With r2SCAN molecular dynamics, we obtain for one impact of a neutral 25 eV Xe atom on CH3-functionalized amorphous SiO2 (4.1 Si-CH3 per nm²) (incident along the normal, aimed at a point 0.1 Å from the highest Si atom, on a line that passes 1.28 Å from H 1.7 Å above the top and 1.40 Å from C 0.8 Å above the top, slab at 0 K) (remark: not checked against measurements; one trajectory, not a mean; a learned potential made the glass) an exit angle of the scattered Xe from the surface normal of 31 degrees and an angle between the incoming and outgoing velocity vectors of the reflected xenon of 149 degrees.